Formula, Symmetry, System, Theory, Specific surface energy [J/m^2]
aluminium antimonate, Cmmm, (100) slab, r2SCAN, 0.8
CeTe₂O₆, P2₁/c, (112̄) slab, r2SCAN, 0.5
BaY4Sn4Se, Pmmn, (001) surface, r2SCAN+rVV10, 0.4
intermetallic Ba₅Ga₂, Ibam, (211) slab, PBEsol, 0.4
Ba2Nb4O7, I4/mmm, (001) surface, r2SCAN, 0.6
Mg₂InPN₄, I4̄2m, (110) slab, r2SCAN+rVV10, 2.3
LuZr2TaPbC3, P63mc, (0001) surface, r2SCAN, 1.4
intermetallic Pd₃AgSn₄, P6₃/mmc, (213̄0) slab, r2SCAN, 1.0
NbP, I41md, (114) surface, r2SCAN, 2.5
SrSn2Se5, Cmcm, (131) surface, r2SCAN+rVV10, 0.5
AgSb2Se6, P-31m, (20-21) surface, r2SCAN+rVV10, 0.3
PtSbAs, Pnma, (011) slab, LDA, 0.9